| formula | space group | case | theory | remark | change in the rigid work of separation per Re atom (from the pure crystal's) [eV] | peak traction (in rigid separation, estimated at PBEsol's peak opening) [GPa] | relative change in the peak traction (from the pure crystal's, estimated at PBEsol's peak opening) [%] |
|---|---|---|---|---|---|---|---|
| Co | #194 | (0001) cleavage with Re replacing Co atoms at the fracture plane, 1 Re per 4 primitive in-plane unit cells (planar density 4.78 × 10¹⁴ cm⁻²), electrically neutral cell, fracture plane between layers initially 1.98 Å apart | r2SCAN+rVV10 on rescaled PBEsol geometries | not checked against measurements | 0.28 | 37.5 | 1.8 |